Compound, Space group, Case, Method, Remark, Result
OH-terminated amorphous InGaZnO4 (6.9 OH/nm²), -, "reaction O-H* + O-AlMe(OiPr)* → (O)2Al(OiPr)* + CH4 (later ligand exchange; following O-H* + AlMe2(OiPr) → O-AlMe(OiPr)* + CH4; the grafted Al is bonded to two O of the surface), 1.16 nm² cell", HSE06-D3(BJ)//r2SCAN+rVV10, r2SCAN+rVV10 missed its lab check on barriers; one patch of a glass that a learned potential made, E_a 2.04 eV; reverse activation energy from an intermediate 1.89 eV
nonpolar o-phase (Pbcn) Hf0.5Zr0.5O2 (100) film with 4 layers of metal ions and vacuum on both sides, -, "indexed on a 4.9 × 5.7 × 5.2 Å cell, Hf and Zr in alternate planes, bare", one-shot HSE06 on r2SCAN+rVV10 orbitals and geometries, not checked against measurements; the k-mesh can miss a band edge, E_vac − E_CBM(bulk) averaged over both faces 2.32 eV
"splitting of an adsorbed H2 molecule into 2 H adatoms on F-precovered Mo(321), F coverage 10.8 nm⁻²", -, 1.11 nm² cell, r2SCAN+rVV10//rev-vdW-DF2, the same calculation in rev-vdW-DF2 missed its lab check on clean surfaces' barriers; it binds differently on the clean surface, "E_TS(covered) − E_TS(clean), both relative to the gas phase 0.81 eV"
"C–Au pair (neutral atoms, isolated)", -, "lowest electronic state found, relative to the separate atoms", scalar-relativistic MP2, not checked against measurements, interaction energy at a separation of 0.5 Å 748.5 eV; interaction energy at a separation of 0.6 Å 420.4 eV; interaction energy at a separation of 0.7 Å 237.8 eV; interaction energy at a separation of 0.8 Å 135.8 eV; interaction energy at a separation of 0.9 Å 78.51 eV; interaction energy at a separation of 1 Å 45.39 eV
Ru(cyclo[CCHCHCHCHCH])(chd) adsorbed on Ru(0001), -, "chd: 1,3-cyclohexadiene", optB88-vdW//rev-vdW-DF2, the same calculation in rev-vdW-DF2 missed its lab check, formation energy referenced to solid Ru and gas-phase CH4 and H2 10.21 eV
Si, -, "H–Au defect pair (H_i–Au_Si), charge -1, spin 1/2, about C1 symmetry, nucleus: Si with 4 Si at 2.36 to 2.37 Å, 5.95 Å from the atom with the most spin", hybrid DFT (HSE06), the isotropic part lacks core polarization, A_iso(²⁹Si) -17.8 MHz; ²⁹Si anisotropic hyperfine parameter b (with A∥ = a + 2b) -4.07 MHz
bare W(110), -, "surface W atom (bonded to 10 W, and to S of the adsorbate; 0.1 Å above the adsorbate-free surface's top heavy atom; one of 2 alike) beside intact adsorbed MeSH, coverage 0.88 per nm²", r2SCAN+rVV10, "at best metastable, as a reacted form is lower", shortest W–W bond 2.70 Å; W-W bond length (max) 3.19 Å; bond length between surface W and adsorbate S 2.43 Å
fragmentation of adsorbed Ti(C2H4)I3 into TiI3 and C2H4 adspecies on Al-terminated Al3Ti(110), -, -, harmonic transition-state theory on r2SCAN+rVV10//rev-vdW-DF2, the same calculation in rev-vdW-DF2 missed its lab check on barriers; may include the slab's own magnetism; the program warned about an electronic state, log10 k_fwd (s⁻¹) at 200 °C 8.9; log10 k_fwd (s⁻¹) at 300 °C 9.7; log10 k_fwd (s⁻¹) at 400 °C 10.2; log10 of the reverse reaction rate per site in s⁻¹ at unit coverages and 300 °C 11.4
(101)-oriented alpha-cristobalite SiO2 with 4.9 Q3 Si-OH surface sites per nm², -, "band of the antisymmetric N-C stretch of CH3 bonded to N (mixed with the rock of CH3 bonded to N; bend of OH bonded to Si; the lower in wavenumber of 2 such; one mode per cell) at the reacting site before the step O-Hf(C5H5)(NMe2)2* → O-HfH(C5H5)(NMe2)* + MeN=CH2 (earlier: HfCp(NMe2)3 binds at O-H and loses NMe2 as HNMe2), 1.6 nm² cell", DFT (PBEsol), not checked against measurements, I_IR per cell (E ⊥ surface) 0.5 km/mol
amorphous ternary oxide containing indium and zinc in a mole ratio of 1 to 1, -, "O atom (bonded to 2 In and 2 Zn; 3.82 Å from the defect) at interstitial H (charge -1; as H on metal; nearest metals Zn at 1.7 Å, Zn at 1.8 Å, In at 2.8 Å, Zn at 2.9 Å and Zn at 3.1 Å)", LAK on r2SCAN geometries, such values missed their lab check; a learned potential made the glass; usually not the lowest form at this charge, oxygen-17 quadrupolar coupling C_Q 2.06 MHz
"surface-bound Si2 on PtSi (011) in the b < a < c axis setting, Si-terminated", -, -, rev-vdW-DF2, -, shortest Si(adsorbate)–Si(surface) bond length 2.34 Å; shortest Si–Pt bond length between adsorbate and surface 2.50 Å; silicon–silicon bond length in the adsorbate 2.41 Å
CdPt5As, "P4/mmm, No. 123", r2SCAN structure, DFT (r2SCAN), -, areal ballistic conductance for transport normal to the (001) plane 0.457 ×10¹⁵ S/m²; areal ballistic conductance for transport normal to the (100) plane 0.476 ×10¹⁵ S/m²; areal ballistic conductance for transport normal to the (110) plane 0.479 ×10¹⁵ S/m²; areal ballistic conductance for transport normal to the (101) plane 0.490 ×10¹⁵ S/m²; areal ballistic conductance for transport normal to the (111) plane 0.488 ×10¹⁵ S/m²
a-HfO2 with a surface OH coverage of 6.7 per nm², -, "reaction [CH3S]* + HfCp(NMe2)3 → NMe2* + [CH3S]Hf(C5H5)(NMe2)2 (HfCp(NMe2)3 = (cyclopentadienyl)tris(dimethylamido)hafnium) at a full inhibitor layer of methanethiol (bound by MeSH + OH* → CH3S* + H2O; 3.3 per nm²), less one molecule per cell,, 1.19 nm² cell", rev-vdW-DF2//r2SCAN+rVV10, not checked against measurements; one patch of a glass that a learned potential made, transition-state energy relative to the separated reactants 0.06 eV; energy barrier with respect to the adsorbed state 1.10 eV; reaction energy from the separated reactants to the adsorbed products -0.68 eV; E(separated products) − E(separated reactants) 0.20 eV
"clean, atomically flat fcc Ir(331)", -, primitive surface cell, PBEsol + spin-orbit coupling + Boltzmann transport, the same calculation in r2SCAN missed its lab check, "degree of diffuse electron scattering, 1 - p (0 when purely specular) 0.778; Δρ·d per surface, thick-film limit, averaged over current directions 5.51 μΩ cm nm; (ρ − ρ_bulk)·d per surface of a thick film, current parallel to [1-10] 3.42 μΩ cm nm; (ρ − ρ_bulk)·d per surface of a thick film, current parallel to [11-6] 7.60 μΩ cm nm; degree of diffuse electron scattering 1 - p without relaxation (0 when purely specular) 0.719; fully diffuse value of one surface's contribution to (ρ − ρ_0)d in a thick film 7.08 μΩ cm nm"
gas-phase dissociative ionization e⁻ + FeCp(CO) → Fe(CO) + Cp⁺ + 2 e⁻, -, -, PBE0-D3(BJ)//ωB97X-D3(BJ), not checked against measurements; a ground state's spin is unsure, thermochemical threshold E_th(0 K) 12.18 eV
wurtzite Al0.75Sc0.25N in which Mg replaces 2.08% of the cations and O replaces 2.08% of the anions, -, "stress-free, one quasi-random Al35Sc12MgN47O cell, single domain", DFT (r2SCAN), not checked against measurements, second-order elastic constant C11 325 GPa; second-order elastic constant C12 144 GPa; second-order elastic constant C13 127 GPa; second-order elastic constant C33 244 GPa; second-order elastic constant C44 104 GPa
dimerized 2×1 (100) surface of Si0.5Ge0.5 with one hydrogen atom chemisorbed on each dimer atom, -, "band of the Si-H stretch of SiH bonded to Ge and two Si (mixed with the Si-H stretch of SiH bonded to two Ge and Si; one mode per cell), 1.2 nm² cell", DFT (PBEsol), one random arrangement of the alloy, average length of the stretching bonds 1.507 Å
H2* on Rh(111) at an acac precoverage of 1.3 nm⁻², -, "1.57 nm² cell, acac: acetylacetonate", r2SCAN+rVV10//rev-vdW-DF2, the same calculation in rev-vdW-DF2 missed its lab check on clean surfaces; it may split as it lands; the slab's lower magnetic state isn't used, energy of adsorption (negative = exothermic) -0.64 eV
HfSiO4, I41/amd, "interstitial H next to interstitial H, charge -2, C2 symmetry, local vibrational mode: the 3rd highest of 4, shared by the defect's H and H", DFT (r2SCAN), -, fractional contribution of one of the defect's two hydrogen atoms to the kinetic energy of the mode 0.51; proportion of the vibrational mode's kinetic energy carried by the other atom of the defect's H pair 0.45; polar angle θ of the displacement relative to c (one H of the two in the defect) 26 °
gas-phase reaction SiH3(OEt) → SiH2(OEt) + H, -, -, a collision-limit estimate on r2SCAN-D4//PBE0-D3(BJ), not checked against measurements, "upper-bound log10 k(p→∞) at 200 °C, with k in s⁻¹ -23.4; upper-bound log10 k(p→∞) at 300 °C, with k in s⁻¹ -16.3; upper-bound log10 k(p→∞) at 400 °C, with k in s⁻¹ -11.4"
hydrogenated amorphous SiC with 42 atomic percent hydrogen (simulated as Si40C44H60), -, "reaction Si-CH3 + HF → Si-F + CH4 of one molecule with one Si-CH3 bond, at one 1.89 Å bond picked for a low product, with the attacked Si bonded to 4 C, and the leaving C to 3 H and 1 Si at angles of 104°, 109° and 122° to the bond", PBE0-D3(BJ) on r2SCAN+rVV10 geometries, the glass is a bond-switching model, "calculated electronic gap of the cell at k = 0 before the gas molecule enters 4.32 eV; calculated cell bandgap at the Γ point with the molecule adjacent, prior to reaction 4.32 eV; calculated HOMO–LUMO gap of the transition-state cell at Γ 4.27 eV; calculated HOMO–LUMO gap of the product cell at Γ 4.32 eV"
the aqueous cleavage of the Nb-O bond of NbO(OH)2-ONbO(OH)2 (a cluster model of Nb2O5) by HF2⁻, -, "3 further explicit waters, etchant at 1 mol/L, a path on which the metal first binds the new group", ωB97M-V/SMD//B3LYP-D4, "this method missed its lab check; the change with temperature is unreliable; the metal has fewer neighbors than in many solids, so may react far more easily than its film; the metal may hold too few waters; ωB97M-V's barriers on metals are below measured ones; forms with a further bridge, which can be much lower, were left out", Gibbs free energy barrier at 80 °C (largest rise from the reactants or any preceding minimum) 47.3 kJ/mol; log10 of the pseudo-first-order Eyring rate constant per bond in s⁻¹ at 80 °C and 1 mol/L etchant 5.9
bare TiN(100), -, "reaction [C2H6N]* + Ru(C6H6)(chd) → [C2H6N]Ru(C6H6)* + chd (Ru(C6H6)(chd) = (benzene)(1,3-cyclohexadiene)ruthenium) at a full inhibitor layer of bis(dimethylamino)dimethylsilane (bound by SiMe2(NMe2)2 → SiC4H12N* + C2H6N*; 1.1 per nm²), 1.78 nm² cell, gas at 10 Pa", transition-state theory on rev-vdW-DF2//r2SCAN+rVV10, "not checked against measurements; a spectator ligand has slipped on or left its metal; from a constrained structure, not a true saddle; its electronic state is in doubt; the true top may be higher; with estimated vibrations", "log10 of the net rate per site in s⁻¹ at 150 °C, ignoring competing reactions -26.3; log10 of the net rate per site in s⁻¹ at 250 °C, ignoring competing reactions -21.5; log10 of the net rate per site in s⁻¹ at 350 °C, ignoring competing reactions -18.2"
polar orthorhombic Hf0.5Zr0.5O2 (space group 29) with cation-site Mg at 6.25% and compensating O vacancies on 3.12% of the O sublattice, -, "stress-free, one quasi-random Hf15Zr15Mg2O62 cell", DFT-LDA, not checked against measurements, orientationally averaged ε_∞ 5.16
Ga-As bond breaking by H2O in the water-solvated Ga(OH)2(H2O)-AsH2 cluster model of GaAs, -, "6 further explicit waters, in pure water, hydrolysis", ωB97M-V/SMD//B3LYP-D4, "this method missed its lab check; the metal has fewer neighbors than in many solids, so may react far more easily than its film; the metal may hold too few waters; ωB97M-V's barriers on metals are below measured ones", Gibbs free energy barrier at 25 °C (largest rise from the reactants or any preceding minimum) 78.7 kJ/mol; common logarithm of the transition-state theory (TST) rate per bond per second in pure water at 25 °C -1.0
"amorphous multicomponent oxide with In, Ga and Zn cations in a mole ratio of 2:1:1", -, "Zn atom (neighbours O at 1.92, 1.94 and 2.04 Å; nearest metal Ga at 2.62 Å; 4.61 Å from the defect) at an O vacancy holding one H (charge 0; as H on metal; the missing O was bonded to 3 In and 1 Ga; nearest metals In at 1.8 Å, In at 2.4 Å, Ga at 2.5 Å, In at 3.5 Å and In at 3.6 Å)", DFT (r2SCAN), not checked against measurements; a learned potential made the glass; the isotropic part lacks core polarization; this form is never the stable one in HSE06, zinc-67 isotropic hyperfine constant 266 MHz; principal ⁶⁷Zn HFCC (smallest in magnitude) 251 MHz; ⁶⁷Zn HFC tensor principal value of intermediate magnitude 255 MHz; largest-magnitude principal value of the ⁶⁷Zn hyperfine tensor 292 MHz
CHC* adlayer on Si–Ti-terminated C54-TiSi2(131) (cell axes a < b < c), -, 1.11 nm² cell, r2SCAN+rVV10//rev-vdW-DF2, not checked against measurements; the surface itself rearranges; at best metastable in rev-vdW-DF2, "mean reaction energy per adsorbate for forming the adlayer from CH4(g) and H2(g), at 10.9 nm⁻² 4.15 eV"
reactant-complex minimum on the gas-phase potential energy surface for SiCl3(CH2CH2CH3) + Si(O)(OSiH3)3 → SiCl3(CH2CH2CH2) + Si(OH)(OSiH3)3, -, "doublet; second reactant: a molecular model of a non-bridging oxygen, which is an Si-O radical; surface modeled: silica", PW6B95-D3(BJ)//ωB97X-D3(BJ), not checked against measurements, enthalpy relative to the separated reactants at 298 K -31.7 kJ/mol
the reaction AlH(N(CH3)2)* → AlH* + N(CH3)2* on Al/Rh-terminated RhAl(110), -, -, rev-vdW-DF2, this method puts whole depositions too far uphill, reaction energy for separately adsorbed reactants and products 0.75 eV
"NiAl (110), bare", -, "reaction aniline → C6H6N* + H* (by C-H scission), 0.92 nm² cell", optB88-vdW//r2SCAN+rVV10, r2SCAN+rVV10 missed its lab check on barriers, energy barrier with respect to the adsorbed state 1.37 eV; transition-state energy relative to the separated reactants 0.30 eV
4H-SiC, "P6_3mc, No. 186", "Mg atom occupying a Si lattice site (Mg_Si), on the 2a site with 4 C neighbours at a mean 1.88 Å", DD-RSH-CAM, -, Mg–C nearest-neighbour bond length for charge +1 2.11 Å; magnitude of the Mg displacement from its lattice site for defect charge +1 0.05 Å; Mg–C nearest-neighbour bond length for charge 0 2.04 Å; magnitude of the Mg displacement from its lattice site for defect charge 0 0.07 Å; Mg–C nearest-neighbour bond length for charge -1 2.06 Å; magnitude of the Mg displacement from its lattice site for defect charge -1 0.05 Å
AlIr, "Pm-3m, No. 221", migration of the Cl interstitial, r2SCAN+rVV10 on rescaled r2SCAN geometries, "not checked against measurements; the real crystal is probably full of vacancies, unlike this ideal one; the small cell strains the interstitial, raising its energy; the small cell strains the saddle, raising its energy", classical energy barrier to three-dimensional migration (no ZPE) 0.64 eV; migration energy E_m for three-dimensional diffusion including r2SCAN ZPE 0.62 eV